Formula; Symmetry; Method; Surface energy σ [J m-2]
Y4Te2Se(01-12) surface; R-3m; r2SCAN; 0.9
YNaSi4(110) surface; I-4m2; r2SCAN; 0.8